We ran HSE06-D3//r²SCAN+rVV10 on (2,4-dimethylpentadienyl)(ethylcyclopentadienyl)ruthenium adsorbed on Si(100)-(2×1), with one Cl on each dimer atom (molecular adsorption, coverage 0.85 nm⁻²) (remark: not checked against measurements; the gap nearly closes, so it's sensitive to the cell and method) and found that its binding energy to the surface (negative if bound) is -0.68 eV.
When NH adsorbed on α-quartz SiO2(0001) with 9.7 geminal silanols per nm² (coverage 0.70 per nm², intact) is calculated with RPBE-D3//r²SCAN+rVV10 (remark: the same calculation in r2SCAN+rVV10 missed its lab check; at best metastable, as a reacted form is lower in r2SCAN+rVV10), the binding energy to the surface (negative if bound) is -0.37 eV.